Simulation summary

formula	space group	case	functional	remark	result
cubic AlAs	F$\bar{4}$3m	(111) coherent twin boundary, a rotation twin, with 10×10²⁰ free holes per cm³	PBEsol on r2SCAN geometries	not checked against measurements	fault energy 6.0 mJ/m²
amorphous In-Ga oxide (In:Ga = 1:5)	-	O atom (neighbours Ga at 1.79 Å (which has 4 O), Ga at 1.82 Å (4 O); 3.7 Å from the defect) at an O vacancy (charge +2; the missing O was bonded to 4 Ga; nearest metals Ga at 2.2 Å, Ga at 2.2 Å, Ga at 2.5 Å, Ga at 2.7 Å and Ga at 3.5 Å)	LAK ΔSCF on r2SCAN geometries	not checked against measurements; a learned potential made the glass; without the cell's charged background, about 0.2 eV higher per unit of positive charge	core-level O 1s binding-energy shift (relative to its element's mean in the defect-free film) -0.86 eV
Ta	Im-3m	Ta vacancy at the 1/2⟨111⟩ screw dislocation, Burgers vector 1/2⟨111⟩, line along ⟨111⟩, one defect per 8.5 Å of line	RPBE on PBEsol geometries	the same calculation in r2SCAN missed its lab check	binding energy to the dislocation (positive if they attract) 0.50 eV
the gas-phase dissociative ionization e⁻ + Hf(MeCp)(NMe2) → Hf(NMe2)⁺ + MeCp + 2 e⁻	-	-	r2SCAN-D4//ωB97X-D3(BJ)	not checked against measurements; a ground state's spin is unsure	thermochemical threshold energy at 0 K 9.97 eV
clean C54 TiSi$_{2}$(001) surface	-	Ga atom (in C2H6Ga; bonded to 2 C, and to 2 Si and 2 Ti of the surface) of reacted GaMe3 (split into C2H6Ga (on Si and Ti) and CH3 (on Si and Ti)), coverage 0.64 per nm²	r2SCAN+rVV10	the thin slab distorts; the surface is metastable, as it has a lower form; other products may be lower	shortest bond length Ga-C 2.00 Å; longest bond length Ga-C 2.01 Å; shortest bond length Ga-Si (to the surface) 2.42 Å; longest bond length Ga-Si (to the surface) 2.44 Å; shortest bond length Ga-Ti (to the surface) 2.74 Å; longest bond length Ga-Ti (to the surface) 2.93 Å
otherwise hydrogen-covered silicon (001)-(2×1) surface	-	reaction PH2C(CH3)3(g) → PHC(CH3)3* + H* (dissociative adsorption) at neighbouring atoms of two dimers in one row (bare Si and bare Si), 2.36 nm² cell	transition-state theory on r2SCAN+rVV10	this method missed its lab check on barriers	log10 of the rate constant of crossing the barrier in s⁻¹ (from the adsorbed state, 400 °C) 12.1; log10 of the rate constant of crossing the barrier in s⁻¹ (from the adsorbed state, 600 °C) 12.3; log10 of the rate constant of crossing the barrier in s⁻¹ (from the adsorbed state, 800 °C) 12.4; log10 of the rate constant of crossing the barrier in s⁻¹ (from the adsorbed state, 1000 °C) 12.5
amorphous Si3N4 with 4.3 NH2 and 4.3 NH per nm²	-	reaction [C6H5O]* + MoO2Cl2 → Cl* + [C6H5O]MoO2Cl at a full inhibitor layer of phenol (bound by phenol → C6H5O* + H*; 1.7 per nm²), less one molecule per cell,, 1.16 nm² cell	rev-vdW-DF2//r2SCAN+rVV10	not checked against measurements; its edge-sharing tetrahedra may be unusually reactive; one patch of a glass that a learned potential made; the slab has a lower form	transition-state energy (relative to the separated reactants) 0.64 eV; activation barrier (from the adsorbed state) 1.91 eV; reaction energy (from the separated reactants to the adsorbed products) -0.44 eV; reaction energy (from the separated reactants to the separated products) 0.27 eV
CH$_{3}$CH$_{2}$CHC* → CH$_{3}$CHCHC* + H* on the Al-terminated RuAl(100) surface	-	-	r2SCAN+rVV10//rev-vdW-DF2	the same calculation in rev-vdW-DF2 missed its lab check	activation barrier from the adsorbed reactant 1.31 eV
the gas-phase dissociative ionization e⁻ + SbH2Br → SbH2⁺ + Br + 2 e⁻	-	-	PBE0-D3(BJ)//ωB97X-D3(BJ)	not checked against measurements	thermochemical threshold energy at 0 K 11.45 eV
ZnO (P63mc) with Lu on 6.25% of the Zn sites (2.6×10²¹ cm⁻³)	-	periodic array of neutral dopants, at the undoped r2SCAN lattice, no spin-orbit coupling	LAK on r2SCAN geometries	not checked against measurements	number of free electrons per dopant 1
α-cristobalite SiO$_{2}$(101) surface with 4.9 single silanols/nm²	-	etch step (*O)2SiF2 + CF4(g) → (*O)SiF3 + *OCF3 (CF4 breaking the Si-O back bond; once the site has reacted with 1 HF), 1.63 nm² cell	rev-vdW-DF2//r2SCAN+rVV10	not checked against measurements	adsorption energy before reaction (negative if bound) -0.18 eV; reaction energy (from the separated reactants to the product) 0.34 eV; reaction energy (from the separated reactants to the product, at the best site found) 0.12 eV
Y-doped antipolar orthorhombic Pbca Hf$_{0.5}$Zr$_{0.5}$O$_{2}$ with 6.25% Y on the cation sites and 1.56% charge-compensating O vacancies on the O sites	-	clamped to the polar phase's (111) plane at -1% biaxial strain, in its own lowest orientation, one quasi-random Hf15Zr15Y2O63 cell	r2SCAN+rVV10	-	mean Bader charge of Y 2.23 e; mean Bader charge of Hf 2.73 e; mean Bader charge of Zr 2.68 e; mean Bader charge of O -1.36 e